MgPtIn in #62, (012) surface
functional: r2SCAN+rVV10
vacuum work function: 3.96 eV

Ti2Rh3Cu in P4/mmm, (110) surface
functional: r2SCAN meta-GGA
vacuum work function: 4.61 eV

TaNb6In in Pm-3, (210) surface
functional: r2SCAN meta-GGA
vacuum work function: 3.93 eV

NbAs2 in #12, (40-1) surface
functional: r2SCAN meta-GGA
vacuum work function: 4.98 eV

Mo5B3 in #140, (102) surface
functional: r2SCAN meta-GGA
vacuum work function: 4.41 eV

MgTiAu2 in #225, (111) surface
functional: r2SCAN meta-GGA
vacuum work function: 3.88 eV

Gd2Ni2In in #65, (061) surface
functional: r2SCAN meta-GGA
vacuum work function: 3.36 eV

MoZnAl2 in #139, (213) surface
functional: r2SCAN meta-GGA
vacuum work function: 4.32 eV

La2BiTe in #141, (100) surface
functional: r2SCAN+rVV10
vacuum work function: 3.02 eV

Y3GaN in Pm-3m, (210) surface
functional: r2SCAN+rVV10
vacuum work function: 3.32 eV

Co3CuAl4 in #123, (001) surface
functional: r2SCAN meta-GGA
vacuum work function: 4.49 eV

BaCu9Si4 in #140, (001) surface
functional: r2SCAN meta-GGA
vacuum work function: 2.78 eV